Calculated properties

Calculations on orthorhombic calcium zinc platinum oxide CaZnPt₂O₆ (Cmmm, orthorhombic) with DFT-r2SCAN yield a magnetization M of 0.00 μ_B/atom.